Computed values

Q: What does r²SCAN give for SrCa6O(PO4)4 [R-3m]?
A: The electron mass (in the ab plane) is 0.64 m_e and the electron mass (along c) is 0.63 m_e.

Q: What does r²SCAN give for Pr₂ScRhO₆ [P2₁/c]?
A: The distance to the next valence band is 0.00 eV.

Task: estimate the r²SCAN result for TiZn₂Al [P4/mmm].
Answer: volume 14.8 Å³ per atom

Task: estimate the r2SCAN+rVV10 result for CsNaAg₂I₄ [I222].
Answer: electrons per atom (filled shells, Cs 5p) 6.0, band centre from the valence band top (filled shells, Cs 5p) -7.64 eV, electrons per atom (filled shells, Ag 4d) 9.9, band centre from the valence band top (filled shells, Ag 4d) -3.15 eV, electrons per atom (filled shells, I 5p) 5.6 and band centre from the valence band top (filled shells, I 5p) -1.76 eV

Task: estimate the r2SCAN+U result for CuZn(SeO₃)₂ [P2₁/c].
Answer: nearest neighbours (Se–O) 1.71 Å, nearest neighbours (Zn–O) 1.94 Å and nearest neighbours (Cu–O) 1.98 Å

Q: What does HSE06 give for BaV₃O₈ [P2₁/m]?
A: The theoretical band gap is 3.05 eV.

Q: What does r²SCAN give for Pt7Cu2 [P-31m]?
A: The colour CIELAB (L*) is 88, the colour CIELAB (a*) is 1, the colour CIELAB (b*) is 4 and the colour CIELAB (C*) is 4.

Task: estimate the r2SCAN+rVV10 result for Rb₃AgTe₂ [R3̄c].
Answer: electrons per atom (filled shells, Te 5p) 5.2 and band centre from the valence band top (filled shells, Te 5p) -0.59 eV

Q: What does r2SCAN+rVV10 give for TlGeICl₂ [Cm]?
A: The quadrupole coupling size (Cl) is 25.0 MHz and the highest NQR line (Cl) is 12.5 MHz.

Task: estimate the r²SCAN result for Sr₂Mg₄Sn₃Ge [P4̄m2].
Answer: density 4.32 g/cm³

Q: What does r2SCAN+rVV10 give for Cs₂LiScAs₂ [Ibam]?
A: The field gradient Vzz (Cs) is -2.22 ×10²¹ V/m², the field gradient's asymmetry (Cs) is 0.54, the quadrupole coupling size (Cs) is 0.184 MHz, the highest NQR line (Cs) is 0.038 MHz, the field gradient Vzz (Li) is 0.11 ×10²¹ V/m² and the field gradient's asymmetry (Li) is 0.49.

Task: estimate the r2SCAN+U result for CuFeCr2O7 [P1].
Answer: magnetisation 0.27 T

Q: What does r²SCAN give for La3ZnGe3 [Imm2]?
A: The elastic constant (C44) is 40.0 GPa, the elastic constant (C55) is 36.9 GPa and the elastic constant (C66) is 64.8 GPa.

Q: What does r²SCAN give for V₆Mo₅Ru [Immm]?
A: The permittivity at 633 nm (ε1) is -1.3 and the permittivity at 633 nm (ε2) is 31.

Q: What does r²SCAN give for BiZnInS4 [Imma]?
A: The bulk modulus is 70 GPa.

Q: What does r²SCAN give for Ni₅AlB₂ [Immm]?
A: The resistivity times mean free path along worst axis is 18.8 ×10⁻¹⁶ Ω m².